According to r2SCAN+rVV10, Sr4SbAsN (Cmcm, #63) has a μ_0M_s of 0.025 T and a spin polarization P at the Fermi energy of -22 %.
At the r2SCAN meta-GGA level, KCuMnS3 (P21/m, #11) shows an intraband plasma frequency of 1.47 eV, a √⟨v_F²⟩ of 2.56 ×10⁵ m/s, an electrical resistivity times electron MFP of 63.8 ×10⁻¹⁶ Ω m², a minimum plasma frequency of 0.23 eV, a highest plasma frequency ω_p in any direction of 2.50 eV and a resistivity × MFP along the best axis of 22.3 ×10⁻¹⁶ Ω m².
According to r2SCAN+rVV10, Cr2GeVTe6 (R3, #146) has a size of the V NMR quadrupolar coupling C_Q of 5.79 MHz and a V NQR frequency ν_NQR (highest line) of 1.24 MHz.
According to r2SCAN+rVV10, ordered Cs0.5K1.5InCl3 (C2/m, #12) has a Bader partial charge averaged over Cs sites of 0.84 e, a Bader partial charge averaged over K sites of 0.85 e, a Bader partial charge averaged over In sites of 0.77 e and a Bader partial charge averaged over Cl sites of -0.82 e.
At the r2SCAN meta-GGA level, Sc3VFe8 (R3m, #160) shows an electron occupation of the 3d subshell per scandium atom of 2.0, a band center ε_3d − E_F of occupied Sc states of -1.88 eV, an electron occupation of the 3d subshell per vanadium atom of 3.8, a band center ε_3d − E_F of occupied V states of -2.07 eV, an electron occupation of the 3d subshell per iron atom of 6.8 and a band center ε_3d − E_F of occupied Fe states of -2.49 eV.
At the r2SCAN meta-GGA level, LaYAgZn (F-43m) shows an electronic density of states at the Fermi level N(E_F) of 0.67 per eV per atom.
At the r2SCAN meta-GGA level, La2AgZn7 (P-4m2, #115) shows a Bader partial charge averaged over La sites of 1.51 e, a Bader partial charge averaged over Ag sites of -0.60 e and a Bader partial charge averaged over Zn sites of -0.35 e.
At the r2SCAN meta-GGA level, Pd4InSn12 (Im-3, #204) shows a ⟨V_Bader⟩(Pd) of 21.8 Å³, a ⟨V_Bader⟩(In) of 27.6 Å³ and a ⟨V_Bader⟩(Sn) of 26.0 Å³.